Simulation summary

According to linear response in r²SCAN, AsSSc (P3m1) (spin-orbit: if heavy) has an electron-phonon coupling λ of 0.46.
At the linear response in r²SCAN level, C2N3Sc4Zr (R-3m) (spin-orbit: if heavy) shows an electron-phonon coupling λ of 0.26.
At the linear response in r²SCAN level, V2Zn (Fmmm) (spin-orbit: if heavy) shows an electron-phonon coupling λ of 0.51.
According to linear response in r²SCAN, C3SiTi4 (P63/mmc) has an electron-phonon coupling λ of 0.48.